r²SCAN run on α-GaN, Ga-site Na (Na_Ga), charge 0, Cs but nearly C3v symmetry, local vibrational mode: the 4th highest of 4, mostly of atoms other than the defect's Na, in a phonon gap finished: modal KE fraction (N neighbour, 2.22 Å from defect Na) = 0.45, modal KE fraction (N neighbour, 2.21 Å from defect Na) = 0.29, mode kinetic energy fraction on the defect Na = 0.04, modal KE fraction (N neighbour, 2.19 Å from defect Na) = 0.03
r²SCAN run on 3C-SiC (F-43m), B on C's site next to interstitial H, 3C polytype, charge 0, C2v symmetry, local vibrational mode: the 2nd highest of 3, a bend or wag of H across its bond to B finished: mode kinetic energy fraction on the defect H = 0.95, angle of the mode eigenvector to a ⟨110⟩ axis at the defect's hydrogen atom = 0 degrees
r²SCAN run on wurtzite BeO, H–B defect pair (Hᵢ–B_Be), charge -4, C1 symmetry, local vibrational mode: the highest of 2, mainly a stretch of B-H (remark: the structure may be metastable in r2SCAN) finished: mode kinetic energy fraction on the defect H = 0.93, mode kinetic energy fraction on the defect B = 0.07, angle of the mode eigenvector to the crystallographic c axis at the defect's hydrogen atom = 74 degrees
r²SCAN run on zincblende AlAs, vacancy–Be defect pair (Va_As–Be_Al), charge 0, C3v symmetry, local vibrational mode: the 2nd highest of 2, in a phonon gap finished: mode kinetic energy fraction on the defect Be = 0.80, angle of the mode eigenvector to a ⟨111⟩ axis at the defect's beryllium atom = 0 degrees
r²SCAN run on zincblende GaAs (F-43m, No. 216), vacancy–B defect pair (Va_As–B_Ga), charge +1, Cs symmetry, local vibrational mode: the 3rd highest of 3 finished: mode kinetic energy fraction on the defect B = 0.92, KE(As)/KE(mode) for As at 2.06 Å from defect B (higher ratio of 2 such atoms) = 0.02, fractional contribution to the mode's kinetic energy from the smaller contributor of 2 arsenic atoms 2.06 Å from the defect's boron = 0.02, angle of the mode eigenvector to a ⟨111⟩ axis at the defect's boron atom = 0 degrees
r²SCAN run on HfZrO4 (Pc), interstitial O next to interstitial O, polar orthorhombic phase, Hf and Zr in alternate (001) planes, charge +2, at a 3-fold site of O, C1 symmetry, local vibrational mode: the 2nd highest of 3, mainly a stretch of O-O (remark: the structure may be metastable in r2SCAN) finished: share of the mode's kinetic energy (on the O with the 2nd shortest nearest-neighbour distance of the defect's 3) = 0.50, modal KE fraction (O neighbor, 1.46 Å from defect O) = 0.48
r²SCAN run on 2H-MoS₂ (P6₃/mmc, No. 194), Ta–N defect pair (Ta_Mo–N_S), 2H polytype, at the measured lattice, charge -1, Cs symmetry, local vibrational mode: the highest of 3, mainly a stretch of Ta-N finished: mode kinetic energy fraction on the defect N = 0.91, kinetic energy fraction of the mode localized on a Ta neighbor at 2.02 Å from the defect N = 0.03, angle of the mode eigenvector to the crystallographic c axis at the defect's nitrogen atom = 35 degrees
r²SCAN run on monoclinic ZrO2 (P21/c), Hf on Zr's site next to N on O's site, charge +4, at a 3-fold site of O, C1 symmetry, local vibrational mode: the highest of 2 finished: mode kinetic energy fraction on the defect N = 0.61, modal KE fraction (O neighbour, 1.35 Å from defect N) = 0.25, modal KE fraction (O neighbour, 1.37 Å from defect N) = 0.14